GFN1-xTB (tight binding) run on GeSi5 (space group #156), biaxially strained by -0.75% in the (0001) plane finished: elastic strain energy = 1.421 meV/atom, direction-averaged in-plane stress σ_ip (positive for tension) = -1.368 GPa
LDA run on I (elemental iodine) (space group #13), biaxially strained by -1% in the (001) plane finished: elastic strain energy = 0.327 meV/atom, direction-averaged in-plane stress σ_ip (positive for tension) = -0.130 GPa
MACE-MPA-0 (machine-learned potential) run on Ca5B3O9F (space group #8), [010] axis strained uniaxially by +1.5% finished: elastic strain energy = 1.027 meV/atom, uniaxial stress (tension positive) = 1.689 GPa
GGA-PBEsol run on B2PSb (space group #160), biaxially strained by +4.5% in the (0001) plane finished: elastic strain energy = 53.29 meV/atom, direction-averaged in-plane stress σ_ip (positive for tension) = 11.90 GPa
PET-OMat-S (machine-learned potential) run on HfTi2V6Mn3 (space group #71), biaxially strained by -3.6% in the (001) plane finished: elastic strain energy = 35.42 meV/atom, direction-averaged in-plane stress σ_ip (positive for tension) = -11.73 GPa
PET-OMat-S (machine-learned potential) run on LaCu2Ga3 (space group #191), biaxially strained by +0.8% in the (10-10) plane finished: elastic strain energy = 1.074 meV/atom, direction-averaged in-plane stress σ_ip (positive for tension) = 1.241 GPa
r²SCAN run on BaSrSn2N4 (space group I-4), -1% uniaxial strain along [110] finished: elastic strain energy = 0.233 meV/atom, uniaxial stress (tension positive) = -0.415 GPa
SCAN+rVV10 run on Mg3N2 (trimagnesium dinitride) (space group #194), biaxially strained by +1% in the (0001) plane finished: elastic strain energy = 2.174 meV/atom, direction-averaged in-plane stress σ_ip (positive for tension) = 2.914 GPa
optB88-vdW run on AlInN2 (space group #115), [100] axis strained uniaxially by +3% finished: elastic strain energy = 7.568 meV/atom, uniaxial stress (tension positive) = 6.050 GPa
MACE-MPA-0 (machine-learned potential) run on Al2In2PAsSb2 (space group #8), uniaxially strained by -1.5% along [100], zero transverse strain finished: elastic strain energy = 1.927 meV/atom, uniaxial stress (tension positive) = -1.464 GPa
r²SCAN run on AgGa3As2Se2 (space group P-4m2), +2.4% biaxial strain in the (110) plane finished: elastic strain energy = 7.182 meV/atom, direction-averaged in-plane stress σ_ip (positive for tension) = 1.955 GPa
PET-OMat-S (machine-learned potential) run on D022 TaNi3 (space group #139), biaxially strained by -1.2% in the (001) plane finished: elastic strain energy = 3.623 meV/atom, direction-averaged in-plane stress σ_ip (positive for tension) = -3.986 GPa
rev-vdW-DF2 run on TeSe2 (space group #166), [1-100] axis strained uniaxially by +1.5% finished: elastic strain energy = 1.134 meV/atom, uniaxial stress (tension positive) = 0.900 GPa
MACE-MPA-0+D3(BJ) (machine-learned potential) run on Sb4Se4TeS (space group P2/m), -0.5% biaxial strain in the (001) plane finished: elastic strain energy = 0.235 meV/atom, direction-averaged in-plane stress σ_ip (positive for tension) = -0.291 GPa
vdW-DF run on rhombohedral KNbO3 (space group R3m), -0.5% biaxial strain in the (10-10) plane finished: elastic strain energy = 0.084 meV/atom, direction-averaged in-plane stress σ_ip (positive for tension) = -0.056 GPa
r²SCAN run on Al2Se5 (space group #87), [100] axis strained uniaxially by +2% finished: elastic strain energy = 1.473 meV/atom, uniaxial stress (tension positive) = 0.910 GPa
GGA-PBEsol run on stannite CZGeSe, +2% biaxial (001) strain at constant perpendicular cell length finished: elastic strain energy = 7.646 meV/atom, direction-averaged in-plane stress σ_ip (positive for tension) = 2.738 GPa
GGA-PBEsol run on YPb2SbO6 (space group C2/m), +4.5% shear strain between [001] and [010] finished: elastic strain energy = 5.842 meV/atom, shear stress component = 2.954 GPa
r²SCAN run on CaHOF (space group #160), biaxially strained by +0.8% in the (0001) plane finished: elastic strain energy = 0.704 meV/atom, direction-averaged in-plane stress σ_ip (positive for tension) = 1.023 GPa
r²SCAN+D3(BJ) run on LiSc2TaO6 (space group #146), biaxially strained by +1.5% in the (0001) plane finished: elastic strain energy = 5.186 meV/atom, direction-averaged in-plane stress σ_ip (positive for tension) = 4.796 GPa
PET-OMat-S (machine-learned potential) run on Mg5SSe4 (space group Immm), +3.6% uniaxial strain along [010], other dimensions held finished: elastic strain energy = 8.599 meV/atom, uniaxial stress (tension positive) = 3.489 GPa
r²SCAN run on Cu2SnS3 (space group Cc), -1% uniaxial strain along [001] finished: elastic strain energy = 0.509 meV/atom, uniaxial stress (tension positive) = -0.806 GPa
vdW-DF-C09 run on Ag2ScInS4 (space group #82), +2.4% shear, axes [001] and [100] finished: elastic strain energy = 0.399 meV/atom, shear stress component = 0.231 GPa
BEEF-vdW run on CuAg2C3N3S3 (space group #8), biaxially strained by +2.4% in the (001) plane finished: elastic strain energy = 2.216 meV/atom, direction-averaged in-plane stress σ_ip (positive for tension) = 0.746 GPa